Simulation summary

compound  symmetry  case  theory  remark  surface energy [J/m²]
beta-TaNO  -  (1 1 0) surface, 7.0 Å film  PET-OMat-S (machine-learned potential)  -  1.57
Ru₂CuAl₃  P4/mmm, No. 123  (1 1 0) surface, 8.6 Å film  PBEsol  -  2.12
Ti2TaSn  P4/mmm  (110) surface, 9.6 Å film  r2SCAN+rVV10  doubtful: it includes the strain energy of another functional's geometry  1.98
Cs₂MgBr₄  I4/mmm, No. 139  (1 0 0) surface, 8.0 Å film  HSE06  -  0.15
TaNiGe  Pnma, No. 62  (0 0 1) surface, 10.7 Å film  MACE-MPA-0 (machine-learned potential)  -  2.24
BaCuSbSe₃  P2₁/m, No. 11  (0 1 0) surface, 4.1 Å film  HISS  doubtful: it includes the strain energy of another functional's geometry  0.28
melilite-type Ba₂CuGe₂O₇  -  (1 0 0) surface, 12.7 Å film  PBEsol  -  1.38
WGe₂  I4/mmm, No. 139  (1 0 1) surface, 12.3 Å film  HSEsol  doubtful: it includes the strain energy of another functional's geometry  1.93
AlSb  P4₂/mnm, No. 136  (1 0 0) surface, 11.2 Å film  HISS+SOC  doubtful: it includes the strain energy of another functional's geometry  0.52
ZrCu₂Sn  P6₃/mmc, No. 194  (101̄0) surface, 11.1 Å film  r2SCAN  -  1.86
Pd₂InSb  P2₁/c, No. 14  (0 1 0) surface, 9.4 Å film  LDA  doubtful: it includes the strain energy of another functional's geometry  1.25
Ir₆NiGa₅  Immm, No. 71  (0 0 1) surface, 6.4 Å film  r2SCAN  doubtful  1.59